Calculated properties

HSE06 on r2SCAN geometries predicts that InGaZnO4 (R3m) containing 3.1×10²¹ cm⁻³ of W_Ga defects (25% of Ga sites) (layered Ga/Zn ordering, periodically repeated neutral impurities of C_s symmetry, r2SCAN lattice of the pure host crystal, spin-orbit coupling not included) (remark: not checked against measurements; another form is close in energy, and other methods may prefer it; dopant states pin the Fermi level, so the carrier count is an estimate) has an E_F − E_C (rigid-band approximation, undoped host at the same electron concentration) of 0.651 eV and a Fermi-level density of states N(E_F) for the same number of electrons in rigid host bands of 9.8e+20 per eV per cm³.
r2SCAN gives a F interstitial defect (F_i) in TaN (tantalum nitride) (space group P-62m) (HF and H2 partial pressures of 1 bar each, compound formation neglected) (remark: not checked against measurements) a log₁₀ c_eq (dissolved F atoms per host atom, T = 100 °C) of -27.5, a log₁₀ c_eq (dissolved F atoms per host atom, T = 400 °C) of -17.7 and a log₁₀ c_eq (dissolved F atoms per host atom, T = 800 °C) of -13.0.
LAK on r2SCAN geometries gives an O atom (bonded to 3 In and 1 Zn; 3.96 Å from the defect) at interstitial H (charge +1; as a hydroxyl; nearest metals Zn at 2.4 Å, Zn at 2.6 Å, In at 2.6 Å, In at 2.8 Å and In at 3.0 Å) in amorphous indium-zinc oxide (1:1 In:Zn) (remark: such values missed their lab check; a learned potential made the glass) a ¹⁷O quadrupole coupling constant (C_Q) of 2.15 MHz.
scalar-relativistic PBE0 predicts that an isolated neutral Rh–Au atom pair (lowest electronic state found, relative to the separated-atom limit) (remark: not checked against measurements) has an interaction energy at a separation of 1.5 Å of 27.95 eV, an interaction energy at a separation of 1.6 Å of 17.28 eV, an interaction energy at a separation of 1.8 Å of 5.602 eV, an interaction energy at a separation of 2 Å of 0.637 eV, an interaction energy at a separation of 2.2 Å of -1.422 eV and an interaction energy at a separation of 2.4 Å of -2.106 eV.